DFT results

HSE06 predicts that amorphous Si₂₄Al₁₄.₇O₄₃.₅N₁₇.₈ (remark: a learned potential made the glass) has a calculated E_gap (incl. tail states) of 4.368 eV. r²SCAN+rVV10 gives amorphous Se-Te-Sb-S (28 at.% Te, 24 at.% Sb and 20 at.% S, balance Se) (remark: a learned potential made the glass) a harmonic phonon specific heat at 100 K of 0.199 J g⁻¹ K⁻¹, a harmonic phonon specific heat at 150 K of 0.229 J g⁻¹ K⁻¹, a harmonic phonon specific heat at 200 K of 0.244 J g⁻¹ K⁻¹, a harmonic phonon specific heat at 250 K of 0.251 J g⁻¹ K⁻¹, a harmonic phonon specific heat at 300 K of 0.256 J g⁻¹ K⁻¹ and a harmonic phonon specific heat at 400 K of 0.260 J g⁻¹ K⁻¹. HSE06 gives Br incorporated on the N site in amorphous Si₂N₂O (avg. over sites) (remark: this method failed its lab check in oxides; a learned potential made the glass) a (+2/0) CTL above the VBM of 1.20 eV and a (+2/0) CTL below the CBM of 3.49 eV. r²SCAN+rVV10 gives a-HfO₂-Ta₂O₅-Y₂O₃ (21.9 mol% Ta₂O₅ and 7.1 mol% Y₂O₃, balance HfO₂) (remark: a learned potential made the glass) a minimum thermal conductivity κ_min at 300 K from the Cahill model of 0.90 W m⁻¹ K⁻¹, a high-temperature k_min from the Cahill model of 0.99 W m⁻¹ K⁻¹, a compressional wave velocity of 4.72 km/s and a v_T of 2.48 km/s. r²SCAN+rVV10 predicts that amorphous tantalum hafnium oxide (Ta₀.₆₈Hf₀.₃₂O₂.₃₄) (remark: a learned potential made the glass) has a minimum thermal conductivity κ_min at 300 K from the Cahill model of 0.75 W m⁻¹ K⁻¹, a high-temperature k_min from the Cahill model of 0.81 W m⁻¹ K⁻¹, a compressional wave velocity of 4.00 km/s and a v_T of 2.19 km/s. r2SCAN predicts that amorphous silicon scandium lanthanum oxide (Si₀.₆₈Sc₀.₂₃La₀.₀₉O₁.₈₄) (remark: a learned potential made the glass) has an energy of formation of -3.143 eV per atom. r²SCAN+rVV10 predicts that amorphous tantalum bismuth germanium oxide (Ta₀.₅₂Bi₀.₃₅Ge₀.₁₃O₂.₀₈₅) (remark: a learned potential made the glass) has an optical dielectric constant of 4.45 and a relative permittivity ε_r (static) of 24.2. r²SCAN+rVV10 gives amorphous Si-Ge-Te (34 at.% Ge and 31 at.% Te, balance Si) (remark: a learned potential made the glass; this method failed its lab check; its conductivities tend to be low) an AF thermal conductivity at 600 K of 0.199 W m⁻¹ K⁻¹.